Computed values

gas-phase dissociative electron attachment e⁻ + SiCl2(OEt) → SiCl(OEt) + Cl⁻ by B2GP-PLYP-D3(BJ)//ωB97X-D3(BJ) (remark: not checked against measurements) -> 0 K thermochemical threshold energy -0.83 eV
polar dissociation of an isolated CClBrI₂ molecule to CBrI₂⁺ and Cl⁻ by electron impact by CCSD(T)//ωB97X-D3(BJ) (remark: not checked against measurements) -> 0 K thermochemical threshold energy 6.85 eV